Computed values

r2SCAN+rVV10 run on Cu2HgSiTe4 (space group Pmn21) finished: volume = 27.5 Å³ per atom
r2SCAN run on TiTaB2 (space group #38) finished: volume = 10.9 Å³ per atom
HSE06 run on Tl2CdSiTe4 (space group #121) finished: volume = 32.7 Å³ per atom
r2SCAN+D4 run on Bi6PoTe2 (space group #164) finished: volume = 35.8 Å³ per atom
r2SCAN+rVV10 run on (NH4)3RbGe4Br12 (space group #1) finished: volume = 20.9 Å³ per atom
r2SCAN run on Sc2TiB4N (space group #166) finished: volume = 9.8 Å³ per atom
r2SCAN+rVV10 run on wurtzite beryllium selenide finished: volume = 17.1 Å³ per atom
r2SCAN run on Pb3ZnO4 (space group #218) finished: volume = 16.9 Å³ per atom